Within transition-state theory on r²SCAN-D4//PBE0-D3(BJ), the gas-phase reaction Pd(hfac)2 + HF → PdF(hfac) + Hhfac (hfac: hexafluoroacetylacetonato) (remark: not checked against measurements; the saddle lies below the separated products; the barrier from the reactants' complex may be much higher) is found to have a log10(k′/s⁻¹), with k′ the pseudo-first-order rate constant at 100 Pa co-reactant and 200 °C of -9.1, a log10(k′/s⁻¹), with k′ the pseudo-first-order rate constant at 100 Pa co-reactant and 300 °C of -5.6 and a log10(k′/s⁻¹), with k′ the pseudo-first-order rate constant at 100 Pa co-reactant and 400 °C of -3.2. Within transition-state theory on PBE0-D3(BJ), the gas-phase reaction AuMe3(PMe3) + H2O → AuMe2(OH)(PMe3) + CH4 (remark: not checked against measurements; the barrier from the reactants' complex may be much higher) is found to have a log10(k′/s⁻¹), with k′ the pseudo-first-order rate constant at 100 Pa co-reactant and 200 °C of -11.8, a log10(k′/s⁻¹), with k′ the pseudo-first-order rate constant at 100 Pa co-reactant and 300 °C of -9.2 and a log10(k′/s⁻¹), with k′ the pseudo-first-order rate constant at 100 Pa co-reactant and 400 °C of -7.4.